## TiN(111), with a full layer of O in the places of the next N, and H on one O in three, reaction Mo(PhEt)2 → Mo(PhEt)* + PhEt (Mo(PhEt)2 = bis(ethylbenzene)molybdenum), 1.62 nm² cell
optB88-vdW//r2SCAN+rVV10 results
remark: not checked against measurements
reaction energy (from the separated reactants to the separated products): -0.05 eV

## aminated monoclinic HfO2(001) surface with 3.8 NH2 and 3.8 OH groups per nm² (all in bridging sites), reaction N-H* + Ru(EtCp)2 → N-Ru(EtCp)* + EtCpH (Ru(EtCp)2 = bis(ethylcyclopentadienyl)ruthenium), A = 1.06 nm² per cell
optB88-vdW//r2SCAN+rVV10 results
remark: not checked against measurements; the slab has a lower form
reaction energy (from the separated reactants to the adsorbed products): 0.64 eV
reaction energy (from the separated reactants to the separated products): 1.51 eV
desorption energy of the gaseous product: 0.86 eV

## a-SiO2 (4.1 OH/nm²), reaction [C6H5O3P]H* + MoO2Cl2 → [C6H5O3P]MoO2Cl* + HCl at a full inhibitor layer of phenylphosphonic acid (bound by PhPO3H2 + OH* → PC6H6O3* + H2O; 3.4 per nm²), less one molecule per cell,, A = 1.45 nm² per cell
optB88-vdW//r2SCAN+rVV10 results
remark: not checked against measurements; a chelated product may be lower; one patch of a glass that a learned potential made; the slab has a lower form
reaction energy (from the separated reactants to the adsorbed products): -0.69 eV
reaction energy (from the separated reactants to the separated products): -0.28 eV